PET-OMat-S (machine-learned potential) gives trigonal TlMgAsCl6 (space group P312, #149) a Hill shear modulus of 7.31 GPa, a Hill Young's modulus EH of 19.29 GPa, an elastic constant C11 of 37.09 GPa, an elastic constant C12 of 17.55 GPa, an elastic constant C13 of 11.55 GPa and an elastic constant C33 of 18.27 GPa. MACE-MPA-0 (machine-learned potential) predicts that monoclinic Sn4GeSe6 (space group C2/m, #12) has a Hill shear modulus of 17.77 GPa, a Hill Young's modulus EH of 45.60 GPa, a maximum zone-centre phonon frequency ω_max of the modelled cell of 153.6 1/cm, a mixing energy relative to Sn5Se6 and Ge5Se6 in the C2/m structure of 2.085 meV atom⁻¹, a Poisson's ratio νH in the Hill approximation of 0.283 and a longitudinal wave speed cL in a polycrystal of 3.214 km s⁻¹. PET-OMAD-S (machine-learned potential) predicts that orthorhombic InB2As2Sb (space group Imm2, #44) has a Hill shear modulus of 47.88 GPa, a Hill Young's modulus EH of 121.7 GPa, a Poisson's ratio νH in the Hill approximation of 0.271, a longitudinal wave speed cL in a polycrystal of 5.020 km s⁻¹, a polycrystalline shear wave velocity of 2.813 km s⁻¹ and a θD from elastic constants of 351.4 K. SevenNet-l3i5 (machine-learned potential) predicts that tetragonal HgCd2S2Te (space group I-4m2, #119) has a Hill shear modulus of 13.13 GPa, a Hill Young's modulus EH of 35.85 GPa, an elastic constant C11 of 67.08 GPa, an elastic constant C12 of 28.69 GPa, an elastic constant C13 of 38.96 GPa and an elastic constant C33 of 51.45 GPa. PET-OMAD-S (machine-learned potential) gives trigonal V2TiSiC4 (space group P3m1, #156) a Hill shear modulus of 67.14 GPa, a Hill Young's modulus EH of 180.6 GPa, an elastic constant C11 of 302.4 GPa, an elastic constant C12 of 137.8 GPa, an elastic constant C13 of 140.2 GPa and an elastic constant C33 of 309.1 GPa. PET-OMAD-S (machine-learned potential) gives monoclinic Al2Ba2O5 (space group C2/m, #12) a Hill shear modulus of 58.67 GPa, a Hill Young's modulus EH of 149.2 GPa, a Poisson's ratio νH in the Hill approximation of 0.272, a longitudinal wave speed cL in a polycrystal of 5.898 km s⁻¹, a polycrystalline shear wave velocity of 3.303 km s⁻¹ and a θD from elastic constants of 453.9 K. PET-OMAD-S (machine-learned potential) predicts that orthorhombic PbZnAg2S2Te2 (space group Fmm2, #42) has a Hill shear modulus of 11.12 GPa, a Hill Young's modulus EH of 30.77 GPa, a Poisson's ratio νH in the Hill approximation of 0.384, a longitudinal wave speed cL in a polycrystal of 3.069 km s⁻¹, a polycrystalline shear wave velocity of 1.332 km s⁻¹ and a θD from elastic constants of 149.8 K. DFT (PBEsol) predicts that orthorhombic LiAgK2TeSe (space group I2_12_12_1, #24) has a Hill shear modulus of 13.92 GPa, a Hill Young's modulus EH of 35.33 GPa, a Poisson's ratio νH in the Hill approximation of 0.269, a longitudinal wave speed cL in a polycrystal of 3.281 km s⁻¹ and a polycrystalline shear wave velocity of 1.844 km s⁻¹.